Computed values

- chlorinated monoclinic HfO2(-111), with 9.2 Cl per nm², ligand transfer Cl* + Zn(CH3)2 → CH3* + ZnCl(CH3), which hands CH3 to a top Hf atom (originally bonded to 4 O and 3 Cl), 1.31 nm² cell: rev-vdW-DF2//r2SCAN+rVV10 (remark: not checked against measurements; includes the strain of a crowded layer) initial-state adsorption energy E_ads (negative values indicate binding) -0.31 eV, ΔE_rxn (separated reactants → separated products, lowest-energy surface configuration found) 0.47 eV
- single C atom inserted into amorphous WN, mean over cells: DFT (r2SCAN) (remark: not checked against measurements; a most stable site has a host atom moved to another place, and a lower one may have been missed; a lower path may have been missed; a cell of the glass isn't fully settled; the settled glass's own saddles weren't calculated, which makes the barrier unsure; an unconverged hop may be higher; a learned potential made the glass) quantum zero-point correction to the diffusion activation energy -0.03 eV
- aqueous cleavage of the In-O bond of In(OH)2(H2O)-OGa(OH)2(H2O) (a cluster model of an oxide of In, Ga, Zn or Sn, such as IGZO or ITO) by H2O2 (keeping its O-O bond), 3 further explicit waters, etchant at 1 mol/L, a path on which the metal first binds the new group: LC-ωPBE-D3(BJ)/SMD//B3LYP-D4 (remark: this method missed its lab check; includes the metal's uptake of water; the metal may hold too few waters; forms with a further bridge, which can be much lower, were left out) G_rel of the product complex (25 °C, reference: infinitely separated reactants) -19.0 kJ mol⁻¹
- amorphous In-Zn oxide (In:Zn = 1:2), Zn atom (neighbours O at 1.94, 1.97 and 2.02 Å; H at 1.68 Å; nearest metal Zn at 2.94 Å; 1.68 Å from the defect) at an O vacancy holding one H (charge +1; as H on metal; the missing O was bonded to 2 In and 2 Zn; nearest metals Zn at 1.9 Å, In at 2.3 Å, Zn at 2.6 Å, In at 2.7 Å and Zn at 3.1 Å): DFT (r2SCAN) (remark: not checked against measurements; a learned potential made the glass; without the cell's charged background, about 0.2 eV higher per unit of positive charge; with the core hole its sign may differ) Zn 1s XPS binding energy shift (initial-state approximation) referenced to the mean of all Zn sites in the defect-free film 0.77 eV, initial-state Zn 1s core-level binding energy shift relative to the same atom in the defect-free structure 0.66 eV
- gas-phase ligand-exchange reaction SiBr4 + SiH(CH3)3 → SiHBr3 + SiBr(CH3)3: ωB97M-V//ωB97X-D3(BJ) (remark: not checked against measurements) enthalpy of reaction at 298 K -32.0 kJ mol⁻¹, reaction Gibbs energy Δ_rG at 100 °C and 1 bar -38.0 kJ mol⁻¹, reaction Gibbs energy Δ_rG at 200 °C and 1 bar -39.9 kJ mol⁻¹, reaction Gibbs energy Δ_rG at 300 °C and 1 bar -42.0 kJ mol⁻¹, reaction Gibbs energy Δ_rG at 400 °C and 1 bar -44.0 kJ mol⁻¹
- cleavage of the Ga–N bond by H3PO4 in water for the Ga(OH)2(H2O)-NH2 cluster model of GaN, 3 further explicit waters, etchant at 1 mol/L, a path on which the metal first binds the new group: ωB97M-V/SMD//B3LYP-D4 (remark: this method missed its lab check; includes the metal's uptake of water; the metal may hold too few waters) free energy of the pre-reaction complex with respect to the isolated reactants at 25 °C -4.1 kJ mol⁻¹, Gibbs energy of activation Δ‡G for TS1 measured from the isolated reactants (formation of the Ga-O bond, 25 °C) 12.2 kJ mol⁻¹
- amorphous Ga-Zn oxide (Ga:Zn = 1:1), H atom (neighbours Ga at 1.53 Å (which has 3 O); nearest O at 2.16 and 2.76 Å) at an O vacancy with one H 3.9 Å away (charge -1; as H on metal; the missing O was bonded to 3 Ga; the metals nearest to the vacant site are Ga at 1.3 Å, Ga at 1.5 Å, Zn at 1.8 Å, Zn at 3.2 Å and Zn at 3.3 Å): LAK on r2SCAN geometries (remark: such values missed their lab check, which had only other elements; a learned potential made the glass; metals trap two of the electrons) C_Q(²H) 0.082 MHz, asymmetry η_Q of the quadrupole coupling tensor 0.03
- cation-codoped polar orthorhombic HfO2 containing Mg (6.25% of cation sites) and Nb (12.5% of cation sites), stress-free, one quasi-random Hf26Nb4Mg2O64 cell, single domain, axis 1 the long one and 3 along the polarization as counted from fluorite: DFT-LDA (remark: not checked against measurements) d33 -2.4 pm/V, d31 -2.6 pm/V, d32 -2.0 pm/V, d15 -2.0 pm/V, d24 8.2 pm/V, d33,f piezo coefficient of a clamped thin film (c-axis direction) -3.89 pm/V